DFT results

[rev-vdW-DF2//r²SCAN+rVV10] amorphous Al2O3 with 7.2 OH per nm², reaction [C2H5S]* + MoCl5 → Cl* + [C2H5S]MoCl4 at a full inhibitor layer of ethanethiol (bound by EtSH + OH* → C2H5S* + H2O; 4.5 per nm²), 1.11 nm² cell (remark: not checked against measurements; one patch of a glass that a learned potential made; the slab has a lower form): adsorbed-product state energy with respect to the isolated reactants = -1.07 eV, E(separated products) − E(separated reactants) = -0.73 eV
[scalar-relativistic r²SCAN] an isolated pair of neutral C and O atoms, lowest electronic state found, spin-unrestricted (remark: spin-contaminated, so the true ground state's may differ): number of unpaired electrons (nα − nβ) at r = 0.35 Å = 0.00, number of unpaired electrons (nα − nβ) at r = 0.4 Å = 0.00
[ωB97M-V//ωB97X-D3(BJ)] gas-phase ion-pair formation e⁻ + MgCp(SH) → MgCp⁺ + SH⁻ + e⁻ (remark: not checked against measurements): thermochemical threshold Eth(0 K) = 7.90 eV
[ωB97M-V//ωB97X-D3(BJ)] gaseous RuF(CO)2, name: dicarbonylfluororuthenium: multiplicity of the most stable spin state = 2
[DFT (r2SCAN)] Cu substituting for Co at the Σ5 (310)[001] symmetric tilt grain boundary in fluorite CoSi2, segregant areal density 1.12 nm^-2 (remark: not checked against measurements; a lower structure may exist): segregation energy relative to the equivalent site in bulk CoSi2 (negative if bound), most stable site = -0.77 eV
[rev-vdW-DF2] Al(CH3)2 adsorbed on Al-terminated θ-CuAl2(001) precovered with 15.7 Al per nm², cell cross-section 1.46 nm^2: net QTAIM charge on the adsorbate = 0.30 e, change in surface work function after adsorption = 0.05 eV, highest unscaled harmonic adsorbate frequency ω_max = 2999 cm⁻¹
[DFT-PBEsol] monoclinic P21/c HfO2, lattice-matched to the polar phase's (101) plane under -1% biaxial strain, in its own preferred orientation by energy (remark: not checked against measurements; the monoclinic phase is strongly distorted): average high-frequency dielectric constant ε∞ = 4.93
[PBE0-D3(BJ)//ωB97X-D3(BJ)] dissociative electron attachment to gas-phase OBr2 yielding Br⁻ and BrO (remark: not checked against measurements): thermochemical threshold Eth(0 K) = -2.06 eV
[TASK on r²SCAN geometries] GaN in P63mc, No. 186, inversion domain boundary described by Holt's model, with (10-10) boundary plane,, sheared in-plane away from the ideal structure, repeat length 30 Å (remark: not checked against measurements): theoretical BGN = 1.286 eV, valence band maximum relative to that of the perfect crystal = 1.164 eV, conduction band minimum relative to that of the pristine bulk = -0.122 eV
[RPBE on r²SCAN geometries] amorphous Ru80P20 with one added Ru atom, geometry-optimized from the largest cavities, site average (remark: not checked against measurements; a learned potential made the glass): solution energy relative to bulk Ru = 0.65 eV, solution energy at the saddle point of the lowest-barrier hop, relative to bulk Ru = 1.94 eV
[HSE06 on r²SCAN+rVV10 geometries] wurtzite AlN alloyed with B at 4.17% of the cation sites, (0001) film with εxx = εyy = +3% in the film plane, one Al46B2N48 SQS supercell, all dipoles reversed together via the layered hexagonal structure (remark: not checked against measurements): transition-state energy for polarization switching, relative to the initial polar state = 231.8 meV per formula unit
[HSE06 on r²SCAN geometries] In-Ga-Zn oxide (amorphous, 3:1:1 metal atomic ratio), O atom (bonded to 2 In and 2 Ga at 1.93 to 2.27 Å), defect-free, melt-quenched sample 1 (remark: such values missed their lab check; a learned potential made the glass): C_Q(¹⁷O) = 2.78 MHz
[PBEsol ΔSCF on r²SCAN+rVV10 geometries] a-SiO2 functionalized with OH at 4.1 groups/nm², C atom (in C4H10OSi; bonded to 2 H, C and Si) of the adsorbed product of the step O-H* + O-Si(nPr)(OMe)2* → (O)2Si(nPr)(OMe)* + MeOH (earlier: Si(nPr)(OMe)3 binds at O-H and loses OMe as MeOH), adsorption density 0.69 nm⁻² (remark: not checked against measurements; one small patch, and a learned potential made the glass; the surface is metastable, as it has a lower form; the product may have lower forms): core-level C 1s binding-energy shift (relative to C bonded to 2 H, C and Si in gaseous Si(nPr)(OMe)3) = 0.38 eV
[r²SCAN-D4//ωB97X-D3(BJ)] gas-phase dissociative ionization e⁻ + In(NMe2)3 → In(NMe2)2⁺ + NMe2 + 2 e⁻ (remark: not checked against measurements; a ground state's spin is unsure): thermochemical threshold Eth(0 K) = 8.44 eV
[PBE0-D3(BJ)//ωB97X-D3(BJ)] the gas-phase reaction Ru(chd)(CO)2 + Si(OOH)(OSiH3)3 → RuH(OOSi(OSiH3)3)(chd)(CO)2, second reactant: a molecular model of a hydroperoxide; surface modeled: silica; chd: 1,3-cyclohexadiene (remark: not checked against measurements; a species has a lower, rearranged form): enthalpy change from reactants to products at 298 K = -25.0 kJ mol⁻¹
[DFT (r2SCAN)] Si in Fd-3m, In on Si's site at the perfect 60° dislocation, Burgers vector 1/2⟨110⟩, line along ⟨110⟩, glide plane (111), core structure: glide set, with a 5/7 ring and its core atoms paired along the line, one defect per 15.4 Å of line (remark: this method missed its lab check): defect–dislocation binding energy at EF = EV + 0.21 eV, positive for attraction = 1.21 eV, defect–dislocation binding energy at EF = EV + 0.34 eV, positive for attraction = 1.21 eV